hexagonal Zr₅Sn₄ (P6₃/mcm), r2SCAN-optimized geometry; PBEsol + Boltzmann transport with a constant relaxation time (remark: the same calculation in r2SCAN missed its lab check on Hall coefficients for a constant mean free path; so anisotropic that a polycrystal's value can lie far from the mean); ordinary low-field Hall coefficient RH for B ∥ a at 295 K (negative for electrons): -0.228 ×10⁻¹⁰ m³/C; ordinary part of the weak-field Hall coefficient at 295 K for H//c (RH < 0 if electron-like): 9.59 ×10⁻¹⁰ m³/C; direction-averaged ordinary low-field Hall coefficient RH at 295 K (negative for electrons): 3.04 ×10⁻¹⁰ m³/C
BaTl2 (P63/mmc), r2SCAN structure; r2SCAN + Boltzmann transport with a constant relaxation time (remark: this method missed its lab check on Hall coefficients for a constant mean free path; the mean Hall coefficient's sign depends on the scattering that is assumed); ordinary low-field Hall coefficient RH for B ∥ a at 295 K (negative for electrons): -9.96 ×10⁻¹⁰ m³/C; ordinary part of the weak-field Hall coefficient at 295 K for H//c (RH < 0 if electron-like): -47.4 ×10⁻¹⁰ m³/C; direction-averaged ordinary low-field Hall coefficient RH at 295 K (negative for electrons): -22.4 ×10⁻¹⁰ m³/C
B19 MoRh (Pmma), relaxed using the r2SCAN functional, b the shortest axis and c the longest; PBEsol + Boltzmann transport with a constant relaxation time (remark: the same calculation in r2SCAN missed its lab check on Hall coefficients for a constant mean free path; the lattice has imaginary phonons at 295 K in one or more functionals); ordinary low-field Hall coefficient RH for B ∥ a at 295 K (negative for electrons): 1.82 ×10⁻¹⁰ m³/C; low-field ordinary Hall constant at 295 K for a field applied along the b direction (positive if hole-like): 2.58 ×10⁻¹⁰ m³/C; ordinary part of the weak-field Hall coefficient at 295 K for H//c (RH < 0 if electron-like): 0.979 ×10⁻¹⁰ m³/C; direction-averaged ordinary low-field Hall coefficient RH at 295 K (negative for electrons): 1.79 ×10⁻¹⁰ m³/C
LaNi2Ge2 (I4/mmm), r2SCAN structure; LAK + Boltzmann transport with a constant mean free path (remark: the same calculation in r2SCAN missed its lab check); ordinary low-field Hall coefficient RH for B ∥ a at 295 K (negative for electrons): 2.23 ×10⁻¹⁰ m³/C; ordinary part of the weak-field Hall coefficient at 295 K for H//c (RH < 0 if electron-like): -0.217 ×10⁻¹⁰ m³/C; direction-averaged ordinary low-field Hall coefficient RH at 295 K (negative for electrons): 1.41 ×10⁻¹⁰ m³/C
tetragonal Pt₅TlAs (P4/mmm), r2SCAN-optimized geometry; r2SCAN + SOC + Boltzmann transport with a constant mean free path (remark: the same calculation in r2SCAN missed its lab check; a component's sign depends on the scattering that is assumed); ordinary low-field Hall coefficient RH for B ∥ a at 295 K (negative for electrons): -4.52 ×10⁻¹⁰ m³/C; ordinary part of the weak-field Hall coefficient at 295 K for H//c (RH < 0 if electron-like): 11.8 ×10⁻¹⁰ m³/C; direction-averaged ordinary low-field Hall coefficient RH at 295 K (negative for electrons): 0.912 ×10⁻¹⁰ m³/C
tetragonal LuB₄ (P4/mbm), r2SCAN-optimized geometry; PBEsol + Boltzmann transport with a constant relaxation time (remark: the same calculation in r2SCAN missed its lab check on Hall coefficients for a constant mean free path; so anisotropic that a polycrystal's value can lie far from the mean); ordinary low-field Hall coefficient RH for B ∥ a at 295 K (negative for electrons): -4.25 ×10⁻¹⁰ m³/C; ordinary part of the weak-field Hall coefficient at 295 K for H//c (RH < 0 if electron-like): -13.7 ×10⁻¹⁰ m³/C; direction-averaged ordinary low-field Hall coefficient RH at 295 K (negative for electrons): -7.38 ×10⁻¹⁰ m³/C
orthorhombic IrGe (Pnma), relaxed using the r2SCAN functional, b the shortest axis and c the longest; r2SCAN + Boltzmann transport with a constant mean free path (remark: this method missed its lab check; so anisotropic that a polycrystal's value can lie far from the mean); ordinary low-field Hall coefficient RH for B ∥ a at 295 K (negative for electrons): 1.36 ×10⁻¹⁰ m³/C; low-field ordinary Hall constant at 295 K for a field applied along the b direction (positive if hole-like): 1.13 ×10⁻¹⁰ m³/C; ordinary part of the weak-field Hall coefficient at 295 K for H//c (RH < 0 if electron-like): 2.15 ×10⁻¹⁰ m³/C; direction-averaged ordinary low-field Hall coefficient RH at 295 K (negative for electrons): 1.55 ×10⁻¹⁰ m³/C
rhombohedral Ta₂Be₁₇ (R-3m), r2SCAN-optimized geometry; r2SCAN + SOC + Boltzmann transport with a constant mean free path (remark: the same calculation in r2SCAN missed its lab check); ordinary low-field Hall coefficient RH for B ∥ a at 295 K (negative for electrons): 3.89 ×10⁻¹⁰ m³/C; ordinary part of the weak-field Hall coefficient at 295 K for H//c (RH < 0 if electron-like): 0.715 ×10⁻¹⁰ m³/C; direction-averaged ordinary low-field Hall coefficient RH at 295 K (negative for electrons): 2.83 ×10⁻¹⁰ m³/C
cubic LaPt₄In (F-43m), r2SCAN-optimized geometry; PBEsol + Boltzmann transport with a constant mean free path (remark: the same calculation in r2SCAN missed its lab check; the mean Hall coefficient's sign depends on the scattering that is assumed); ordinary RH at 295 K (low-field limit, negative if electron-like): -0.540 ×10⁻¹⁰ m³/C
cubic NaPt₃O₄ (Pm-3n), r2SCAN-optimized geometry; LAK + Boltzmann transport with a constant relaxation time (remark: the same calculation in r2SCAN missed its lab check on Hall coefficients for a constant mean free path); ordinary RH at 295 K (low-field limit, negative if electron-like): 1.08 ×10⁻¹⁰ m³/C
hexagonal SrPd₅ (P6/mmm), r2SCAN-optimized geometry; r2SCAN + Boltzmann transport with a constant mean free path (remark: this method missed its lab check; the mean Hall coefficient's sign depends on the scattering that is assumed; the bands' parts of the mean Hall coefficient nearly cancel, so unequal scattering could change even its sign); ordinary low-field Hall coefficient RH for B ∥ a at 295 K (negative for electrons): 0.270 ×10⁻¹⁰ m³/C; ordinary part of the weak-field Hall coefficient at 295 K for H//c (RH < 0 if electron-like): 2.12 ×10⁻¹⁰ m³/C; direction-averaged ordinary low-field Hall coefficient RH at 295 K (negative for electrons): 0.887 ×10⁻¹⁰ m³/C
tetragonal LaRu₂P₂ (I4/mmm), r2SCAN-optimized geometry; r2SCAN + SOC + Boltzmann transport with a constant relaxation time (remark: the same calculation in r2SCAN missed its lab check on Hall coefficients for a constant mean free path); ordinary low-field Hall coefficient RH for B ∥ a at 295 K (negative for electrons): 2.02 ×10⁻¹⁰ m³/C; ordinary part of the weak-field Hall coefficient at 295 K for H//c (RH < 0 if electron-like): -4.62 ×10⁻¹⁰ m³/C; direction-averaged ordinary low-field Hall coefficient RH at 295 K (negative for electrons): -0.193 ×10⁻¹⁰ m³/C
tetragonal LaCoSi₃ (I4mm), r2SCAN-optimized geometry; r2SCAN + Boltzmann transport with a constant relaxation time (remark: this method missed its lab check on Hall coefficients for a constant mean free path); ordinary low-field Hall coefficient RH for B ∥ a at 295 K (negative for electrons): 0.804 ×10⁻¹⁰ m³/C; ordinary part of the weak-field Hall coefficient at 295 K for H//c (RH < 0 if electron-like): 0.723 ×10⁻¹⁰ m³/C; direction-averaged ordinary low-field Hall coefficient RH at 295 K (negative for electrons): 0.777 ×10⁻¹⁰ m³/C
C14 TaCr₂, r2SCAN-optimized geometry; HSE06 + Boltzmann transport with a constant relaxation time (remark: the same calculation in r2SCAN missed its lab check on Hall coefficients for a constant mean free path; the mean Hall coefficient's sign depends on the scattering that is assumed); ordinary low-field Hall coefficient RH for B ∥ a at 295 K (negative for electrons): 0.287 ×10⁻¹⁰ m³/C; ordinary part of the weak-field Hall coefficient at 295 K for H//c (RH < 0 if electron-like): 4.32 ×10⁻¹⁰ m³/C; direction-averaged ordinary low-field Hall coefficient RH at 295 K (negative for electrons): 1.63 ×10⁻¹⁰ m³/C
orthorhombic Y₃Cu₄Sn₄ (Immm), r2SCAN-relaxed structure, a < b < c; r2SCAN + SOC + Boltzmann transport with a constant relaxation time (remark: the same calculation in r2SCAN missed its lab check on Hall coefficients for a constant mean free path; so anisotropic that a polycrystal's value can lie far from the mean); ordinary low-field Hall coefficient RH for B ∥ a at 295 K (negative for electrons): 5.80 ×10⁻¹⁰ m³/C; low-field ordinary Hall constant at 295 K for a field applied along the b direction (positive if hole-like): 1.20 ×10⁻¹⁰ m³/C; ordinary part of the weak-field Hall coefficient at 295 K for H//c (RH < 0 if electron-like): 12.7 ×10⁻¹⁰ m³/C; direction-averaged ordinary low-field Hall coefficient RH at 295 K (negative for electrons): 6.57 ×10⁻¹⁰ m³/C
Hf2Be17 (R-3m), r2SCAN structure; HSE06 + Boltzmann transport with a constant relaxation time (remark: the same calculation in r2SCAN missed its lab check on Hall coefficients for a constant mean free path); ordinary low-field Hall coefficient RH for B ∥ a at 295 K (negative for electrons): 3.52 ×10⁻¹⁰ m³/C; ordinary part of the weak-field Hall coefficient at 295 K for H//c (RH < 0 if electron-like): 2.28 ×10⁻¹⁰ m³/C; direction-averaged ordinary low-field Hall coefficient RH at 295 K (negative for electrons): 3.11 ×10⁻¹⁰ m³/C